Simulation summary

Calculations on La/Y co-doped ZrO₂ (3.12/3.12 cat.%, antipolar o-phase, Pbca) with 1.56% of its O sites vacant for charge balance (fully relaxed Zr₃₀LaYO₆₃ supercell, one special quasi-random structure) with r²SCAN+rVV10 yield an effective coordination number of lanthanum of 6.3, an average bond length of La of 2.404 Å, an effective coordination number of zirconium of 6.7, an average bond length of Zr of 2.147 Å, an effective coordination number of yttrium of 6.8 and an average bond length of Y of 2.269 Å.
Calculations on La-doped, O-deficient tetragonal HfO₂ (P42/nmc) with La on 6.25% of cation sites and compensating vacancies on 1.56% of O sites (in-plane cell vectors of the polar phase's (111) plane scaled by 0% biaxial strain, own orientation of lowest energy, one special quasi-random Hf₃₀La₂O₆₃ cell) with r²SCAN+rVV10 (remark: the tetragonal cell is distorted, and is tetragonal only on average) yield an effective coordination number of lanthanum of 7.8, an average bond length of La of 2.449 Å, an effective coordination number of hafnium of 6.6, an average bond length of Hf of 2.133 Å, an effective coordination number of oxygen of 3.3 and an average bond length of O of 2.143 Å.
Calculations on a (111)-stacked superlattice of perovskite-structured SrTiO₃ and LaAlO₃ (3 + 1 cation layers per period, relaxed at zero stress, P1) with r²SCAN+rVV10 (remark: not checked against measurements) yield a La effective coordination number of 11.1, a maximum lanthanum offset with respect to its site in the ideal structure of 0.01 Å, an average Ti bond length of 1.946 Å, a minimum Ti bond distance d_min of 1.907 Å, a Ti effective coordination number of 6 and a maximum titanium offset with respect to its site in the ideal structure of 0.09 Å.
Calculations on La/Nb co-doped orthorhombic Pbcn HfO₂ with 3.12% La and 3.12% Nb on the cation sites (fully relaxed Hf₃₀LaNbO₆₄ supercell, one special quasi-random structure) with r²SCAN+rVV10 yield an effective coordination number of lanthanum of 6.0, an average bond length of La of 2.355 Å, an effective coordination number of hafnium of 5.8, an average bond length of Hf of 2.081 Å, an effective coordination number of niobium of 5.6 and an average bond length of Nb of 1.986 Å.